With HSE, we obtain for LiSb3O4Br2 (#38) an a of 5.326 Å, a unit cell dimension b of 5.336 Å, a cell parameter along the c axis of 12.38 Å, a density of 5.626 g/cc, a mean NN distance of 2.344 Å and a shortest Br nearest-neighbour distance of 3.262 Å.